Computed values

With r2SCAN, we obtain for the (111) surface of Pr3BiO6 (space group Ia-3) (remark: 4f levels left out) an IP of 4.71 eV.

With r2SCAN, we obtain for the (10-14) face of magnesite (MgCO3) (space group R-3c, #167) an IP of 7.10 eV.

With r2SCAN, we obtain for the (10-11) surface of Ba3FeN3 (space group P63/m) an IP of 2.10 eV.

With r2SCAN+rVV10, we obtain for an In2AgAsTe2(001) slab (space group I-4m2, #119) an IP of 5.00 eV.

With r2SCAN+rVV10, we obtain for the (20-1) surface of Zn3In2Te6 (space group C2) an IP of 5.35 eV.

Calculations on an Ag2SiS3(100) slab (space group Cmc2_1, #36) with r2SCAN+rVV10 yield an IP of 6.04 eV.

Calculations on a KGe2N3(110) slab (space group Cmc2_1, #36) with r2SCAN+rVV10 yield an IP of 3.93 eV.

With r2SCAN+rVV10, we obtain for a Bi3SbTe6(10-2) slab (space group P2_1/m, #11) an IP of 5.09 eV.

Calculations on an InLaS3(001) slab (space group Pnma, #62) with r2SCAN yield an IP of 6.49 eV.

With r2SCAN, we obtain for a Bi2Ra3O8(01-15) slab (space group R-3m, #166) an IP of 6.04 eV.

Calculations on the (010) surface of monoclinic Ga2S3 (space group Cc) with r2SCAN yield an IP of 6.16 eV.

With r2SCAN+rVV10, we obtain for a BaBiO4B(101) slab (space group Pnma, #62) an IP of 5.75 eV.